Calculated properties

Task: estimate the rev-vdW-DF2 result for Ta(N(CH3)2)2N adsorbed on N-terminated ε-TaN(10-11).
Answer: nearest-neighbour Ta_ads–N_surf distance 2.26 Å, shortest bond between an Ta atom of the adsorbate and an Ta atom of the surface 2.75 Å, nearest-neighbour N_ads–Ta_surf distance 2.06 Å, length of the longest Ta-N bond within the adsorbed species 2.20 Å and length of the longest C-N bond within the adsorbed species 1.49 Å